Simulation summary

| formula | space group | case | theory | remark | result |
|---|---|---|---|---|---|
| BN | F-43m | S on N's site next to a vacancy of B, in its lowest form at each charge | HSE06 hybrid DFT | not checked against measurements | lowest principal value of the elastic dipole (positive if it expands the crystal) (charge -1, Fermi level at the valence band top) -4.5 eV; middle principal value of the elastic dipole (positive if it expands the crystal) (charge -1, Fermi level at the valence band top) 25.8 eV; highest principal value of the elastic dipole (positive if it expands the crystal) (charge -1, Fermi level at the valence band top) 25.8 eV |
| MFM capacitor at V = 0 (film: Pca21 Hf<sub>0.5</sub>Zr<sub>0.5</sub>O<sub>2</sub> (001), both electrodes: W (110)) | - | 8 cation monolayers, chemically ordered alloy, epitaxially strained bcc W, ideal abrupt monodomain, nonpolar reference cubic fluorite, Mo substituted for the electrode metal in the plane next to the film at the top interface, P pointing toward the bottom, away from the top interface | HSE06 band edges on the r2SCAN+rVV10 line-up | this method missed its lab check | electron barrier (interface that the polarization points away from) 2.05 eV; electron barrier (interface that the polarization points toward) 2.46 eV; hole barrier (interface that the polarization points away from) 3.72 eV; hole barrier (interface that the polarization points toward) 3.31 eV |
| the gas-phase ligand exchange ReF6 + AlCl3 → ReClF5 + AlCl2F | - | - | transition-state theory with Eckart tunneling on r2SCAN-D4//ωB97X-D3(BJ) | not checked against measurements; overstated, as the saddle lies below the reactants; strong spin-orbit coupling is left out | log10 of the rate constant in cm³ molecule⁻¹ s⁻¹ (100 °C, high-pressure limit) -13.8; log10 of the rate constant in cm³ molecule⁻¹ s⁻¹ (200 °C, high-pressure limit) -14.0; log10 of the rate constant in cm³ molecule⁻¹ s⁻¹ (300 °C, high-pressure limit) -14.2; log10 of the rate constant in cm³ molecule⁻¹ s⁻¹ (400 °C, high-pressure limit) -14.3 |
| dissociation of Mo(NH₃)(CO)₅* into Mo(CO)₅* and NH₃* on Mo/N-terminated β-Mo₂N(001) | - | - | optB88-vdW//rev-vdW-DF2 | this method puts whole depositions too far uphill; the program warned about an electronic state | reaction energy (each species adsorbed separately) -0.83 eV |
| gaseous P(OEt) | - | name: ethoxophosphorus | binary-encounter-Bethe (BEB) theory on G0W0 levels//ωB97X-D3(BJ) | not checked against measurements | total electron-impact ionization cross section at 70 eV 11.1 Å²; total electron-impact ionization cross section at 100 eV 10.7 Å²; total electron-impact ionization cross section at 200 eV 8.45 Å²; total electron-impact ionization cross section at 500 eV 4.94 Å²; total electron-impact ionization cross section at 1000 eV 2.99 Å² |
| CuAu-I ordered InGaAs2 | P-4m2 | Fe on Ga's site, net spin 5 μB at charge 0 and 4 μB at charge -1 | HSE06 hybrid DFT | such values missed their lab check | relaxation energy (charge 0, from the geometry of charge -1) 0.09 eV; Huang Rhys factor (charge 0, from the geometry of charge -1) 4.7; effective phonon energy (charge 0, along the 0/-1 configuration coordinate) 18 meV; relaxation energy (charge -1, from the geometry of charge 0) 0.09 eV; Huang Rhys factor (charge -1, from the geometry of charge 0) 4.7; effective phonon energy (charge -1, along the 0/-1 configuration coordinate) 19 meV |
| amorphous In2O3 | - | O atom (bonded to 4 In; 2.31 Å from the defect) at interstitial H (charge +1; as a hydroxyl; nearest metals In at 2.4 Å, In at 2.4 Å, In at 2.5 Å, In at 2.7 Å and In at 3.5 Å) | HSE06 on r2SCAN geometries | such values missed their lab check; a learned potential made the glass; the structure isn't a minimum in HSE06; the sign means little, as η is near 1 | quadrupole coupling C_Q of ¹⁷O -2.01 MHz |
| P-4m2 phase of GaAlAs<sub>2</sub> with carbon substituted for 3.12% of its arsenic atoms (6.8×10²⁰ dopants per cm³) | - | ordered alloy supercell, periodic charge-neutral doping, pristine r2SCAN lattice constants, SOC not included | TASK on r2SCAN geometries | the same calculation in HSE06 missed its lab check | calculated change in the band gap (undoped host with as many holes in jellium) 0.015 eV; optical effective mass (undoped host with as many holes in jellium) 0.481 m_e; unscreened plasma energy (undoped host with as many holes in jellium) 1.40 eV |
| aqueous reaction H2O2 + H6O5Si3 (SMILES O[Si]1(O)O[SiH2]O[SiH2]O1) → Si(OH)2(OOH)(OSiH2OSiH2OH) | - | 1 molar in pure water, molecules treated as undissociated, explicit solvent omitted | DLPNO-CCSD(T)/CBS//B3LYP-D4 plus ωB97M-V/SMD solvation | checked against only a few measurements | Gibbs energy of reaction at 25 °C 38.7 kJ/mol |
| gaseous IrH2F4 | - | - | ωB97X-D3(BJ) | a species has a lower, rearranged form | dipole moment 2.04 D |
| isolated Cr adatom at a close-packed step edge of Rh(100) | - | - | r2SCAN+rVV10 | the program warned about an electronic state; functionals disagree on its spin; the slab's magnetism may be an artefact | energy at the step's foot relative to the terrace -0.450 eV |
| β-Si<sub>3</sub>N<sub>4</sub>(0001) with mixed NH<sub>2</sub> (6.0 per nm²) and NH (6.0 per nm²) termination | - | reaction N-H* + Ni(iPr-amd)2 → N-Ni(iPr-amd)* + HiPr-amd (first ligand exchange; iPr-amd = N,N'-diisopropylacetamidinato), 1.50 nm² surface cell | RPBE//r2SCAN+rVV10 | not checked against measurements; its electronic state is in doubt | reaction energy (from the separated reactants to the separated products) 1.13 eV; desorption energy of the gaseous product -1.33 eV |